Simulation summary

HSE06 run on Cs4Cu3AgPo4 [I-42m] (remark: doubtful: it includes the strain energy of another functional's geometry) finished: energy of mixing from CsAgPo and CsCuPo in the P4/nmm structure = 5.074 meV/atom